crystal; space group; system; theory; remark; result; measured
monoclinic CsRbSnBr₃I₃; C2; -; PBEsol; doubtful: the gap is so narrow that the bands may be inverted; electron effective mass m* 0.22 m₀; -
rhombohedral NaLiTaNbO₆; R3; -; PW91; -; E_f -2.8 eV/atom; -
monoclinic AuCrO₂; C2/m; -; LDA; -; largest local magnetic moment (spin contribution) 2.136 μB; -
tetragonal Ta₃B₂; P4/mbm; neutral C interstitial defect (Cᵢ), 30-atom cell, B-rich; r2SCAN; doubtful: it includes the strain energy of another functional's geometry; formation energy E_f 1.7 eV; -
orthorhombic LaZn₂Pt₃; Cmmm; -; r2SCAN; doubtful: it includes the strain energy of another functional's geometry; E_f -0.9 eV/atom; -
trigonal BiSbI₆; P312; -; MACE-MPA-0+D3(BJ) (machine-learned potential); -; "elastic modulus C44 3.62 GPa; Voigt-Reuss-Hill Poisson ratio ν_VRH 0.216"; -
MgHg2; C2/m; (001) surface, 13.5 Å film; PBE; doubtful: the cells may differ in a second way, such as a distortion that only some of them made, so their differences needn't come from the stated change; electron work function 2.7 eV; -
rhombohedral La₂GeBr₂; R3̄m; nanosheet, 2 layers; LDA; -; calculated Eg^dir 0.403 eV; -
trigonal WRuN₂; P3m1; neutral interstitial N (Nᵢ), 32-atom cell; PBE; -; DOS within ~0.4 eV of EF 0.504 states/eV per atom; -
trigonal ordered MgSe₀.₂₅Te₀.₇₅(112̄0) slab; P3m1; 4.5 Å film; PBE; -; electron affinity 3.1 eV; -
orthorhombic ZrMoIr₂Si₂; Pmc2₁; -; MACE-MPA-0 (machine-learned potential); without LO-TO splitting; highest Γ-point phonon frequency 398 cm^-1; -
MgCd3O4; P3m1; -; SevenNet-0 (machine-learned potential); -; V/N 16 Å3/atom; -
guanajuatite (Bi₂Se₃); -; (100) surface plane, 17.5 Å film; r2SCAN; -; VBM depth below vacuum 5.6 eV; -
monoclinic Ta₅NbC₆; P2/m; Ti substitutional on Ta (Ti_Ta) (site 3 of 3), 1 in 10; PBE; -; DOS within ~0.4 eV of EF 0.323 states/eV per atom; -
cubic TlAs(110) slab; F4̄3m; 13.5 Å film; PBE; -; VBM depth below vacuum 4.6 eV; -
triclinic SnSi₃SSe₇; P1; -; PBEsol; -; electron effective mass m* 1.16 m₀; -
Cu(111) slab; -; 22.6 Å film; PW91; doubtful: it includes the strain energy of another functional's geometry; specific surface energy 1.3 J/m²; Cu (Fm-3m): mean surface energy 1.75 J/m² (in ultra high vacuum or helium)
monoclinic Ti₄N₄SO; Cm; C substitutional on N (C_N) (site 1 of 2), 1 in 12; MACE-MPA-0 (machine-learned potential); -; substitutional energy 2.8 eV; -
trigonal ordered In₀.₅Ga₀.₅P; P3m1; neutral Ga monovacancy (V_Ga), 36-atom cell; LDA; -; "calculated width of the largest electronic gap close to EF 0.687 eV; calculated ε(lowest unoccupied) − ε(highest occupied) 0.000 eV"; In0.5Ga0.5P (phase not stated): band gap 1.83 eV (p-type)
orthorhombic MgCuP; Pnma; neutral P-on-Cu antisite (P_Cu), 24-atom cell; PBEsol; -; "mean outward NN displacement Δr around the defect 0.131 Å; maximum change in position of a host atom 0.522 Å"; -
TaMoCo4; F-43m; neutral Co vacancy, 24-atom cell; PBEsol; doubtful; maximum change in position of a host atom 0.100 Å; -
γ-Ge3N4; Fd-3m; -; HSE06@PBE; -; "calculated width of the largest electronic gap close to EF 3.333 eV; calculated ε(lowest unoccupied) − ε(highest occupied) 3.333 eV"; -
tetragonal RuAl₂; I4/mmm; -; PBE; -; V/N 14 Å3/atom; -
orthorhombic Ta₂TiC₃(001) slab; Immm; 14.1 Å film; PBE; -; DOS within ~0.2 eV of EF 0.330 states/eV per atom; -